With TASK on r²SCAN geometries, we obtain for Ge:As (Fd-3m, [As] = 8.1×10²⁰ cm⁻³, 1.85% of Ge sites) (periodically repeated neutral dopants, lattice constants fixed at the undoped r2SCAN values, no SOC, L-point conduction band edge) (remark: not checked against measurements) a shift on doping of the lowest level into which the conduction band edge splits of -0.139 eV, a spectral weight of the lowest level into which the conduction band edge splits of 91 %, a shift on doping of the second-lowest level into which the conduction band edge splits of 0.460 eV and a spectral weight of the second-lowest level into which the conduction band edge splits of 8 %.